Simulation summary

At the r²SCAN-D4//ωB97X-D3(BJ) level, the gas-phase dissociation NEt2 → CH3CHNCH2CH3 + H (parent molecule: diethylaminyl radical) (remark: not checked against measurements) shows a bond dissociation energy at 0 K of 1.43 eV. At the r²SCAN-D4//ωB97X-D3(BJ) level, the gas-phase dissociation CF2I → CFI + F (remark: not checked against measurements) shows a bond dissociation energy at 0 K of 4.36 eV. At the PBE0-D3(BJ)//ωB97X-D3(BJ) level, the gas-phase dissociation MoCpCl → MoCl + Cp (remark: not checked against measurements) shows a bond dissociation energy at 0 K of 3.73 eV. At the PBE0-D3(BJ)//ωB97X-D3(BJ) level, the gas-phase dissociation AsI → As + I (remark: not checked against measurements) shows a bond dissociation energy at 0 K of 2.22 eV. At the r²SCAN-D4//ωB97X-D3(BJ) level, the removal of PH3 from gaseous InCl3(PH3) to leave InCl3 (remark: not checked against measurements) shows a bond dissociation energy at 0 K of 0.72 eV. At the PBE0-D3(BJ)//ωB97X-D3(BJ) level, the vapor-phase elimination of atomic F from C2F3 to give C2F2 (parent molecule: trifluorovinyl radical) (remark: not checked against measurements) shows a bond dissociation energy at 0 K of 3.33 eV. According to r²SCAN-D4//ωB97X-D3(BJ), the gas-phase dissociation W(iPr)F5 → W(iPr)F4 + F (remark: not checked against measurements) has a bond dissociation energy at 0 K of 4.65 eV. According to B2GP-PLYP-D3(BJ)//ωB97X-D3(BJ), the gas-phase dissociation tBuCl → tBu + Cl (parent molecule: tert-butyl chloride) (remark: not checked against measurements) has a bond dissociation energy at 0 K of 3.51 eV. According to CCSD(T)//ωB97X-D3(BJ), the gas-phase dissociation GeBrI3 → GeBrI2 + I (remark: not checked against measurements) has a bond dissociation energy at 0 K of 2.30 eV. At the ωB97M-V//ωB97X-D3(BJ) level, the gas-phase dissociation AlH(tBu) → AlH + tBu (remark: not checked against measurements) shows a bond dissociation energy at 0 K of 1.27 eV. At the CCSD(T)//ωB97X-D3(BJ) level, the vapor-phase elimination of atomic Br from MoO2Br to give MoO2 (remark: not checked against measurements; some of this molecule's thresholds have a large triples correction) shows a bond dissociation energy at 0 K of 3.98 eV. According to CCSD(T)//ωB97X-D3(BJ), the gas-phase diatomic ScS dissociating to Sc + S (remark: not checked against measurements) has a bond dissociation energy at 0 K of 4.79 eV. According to r²SCAN-D4//ωB97X-D3(BJ), the gas-phase dissociation AlMe2(OPh) → AlMe(OPh) + CH3 (remark: not checked against measurements) has a bond dissociation energy at 0 K of 3.27 eV. At the CCSD(T)//ωB97X-D3(BJ) level, the gas-phase dissociation CoI(CO)2 → Co(CO)2 + I (remark: not checked against measurements) shows a bond dissociation energy at 0 K of 2.50 eV. According to r²SCAN-D4//ωB97X-D3(BJ), the gas-phase dissociation SbHMe2 → SbHMe + CH3 (remark: not checked against measurements) has a bond dissociation energy at 0 K of 2.24 eV. At the ωB97M-V//ωB97X-D3(BJ) level, the gas-phase dissociation HfF2 → HfF + F (remark: not checked against measurements; the spin-orbit correction may lower a closed shell slightly too much) shows a bond dissociation energy at 0 K of 6.71 eV. At the B2GP-PLYP-D3(BJ)//ωB97X-D3(BJ) level, the removal of NH3 from gaseous TiCl2(NH3) to leave TiCl2 (remark: not checked against measurements) shows a bond dissociation energy at 0 K of 1.24 eV. According to ωB97M-V//ωB97X-D3(BJ), the gas-phase dissociation Zr(NMe2)(OH)2 → Zr(OH)2 + NMe2 (remark: not checked against measurements; a ground state's spin is unsure) has a bond dissociation energy at 0 K of 4.04 eV. At the ωB97M-V//ωB97X-D3(BJ) level, the gas-phase dissociation SeEt2 → SeEt + C2H5 (remark: not checked against measurements) shows a bond dissociation energy at 0 K of 2.55 eV. According to PBE0-D3(BJ)//ωB97X-D3(BJ), the gas-phase dissociation 2-C4F6 → CF3CCCF2 + F (parent molecule: hexafluoro-2-butyne) (remark: not checked against measurements) has a bond dissociation energy at 0 K of 4.65 eV. At the ωB97M-V//ωB97X-D3(BJ) level, the gas-phase dissociation SiMe2(OH)2 → SiMe2(OH) + OH (remark: not checked against measurements) shows a bond dissociation energy at 0 K of 5.79 eV. At the ωB97M-V//ωB97X-D3(BJ) level, the gas-phase dissociation TiCp2Cl2 → TiCpCl2 + Cp (remark: not checked against measurements) shows a bond dissociation energy at 0 K of 2.15 eV. According to ωB97M-V//ωB97X-D3(BJ), the gas-phase dissociation HfCl3(NiPr2) → HfCl2(NiPr2) + Cl (remark: not checked against measurements) has a bond dissociation energy at 0 K of 5.42 eV. According to CCSD(T)//ωB97X-D3(BJ), the gas-phase dissociation GaMe2(CF3) → GaMe(CF3) + CH3 (remark: not checked against measurements) has a bond dissociation energy at 0 K of 3.31 eV.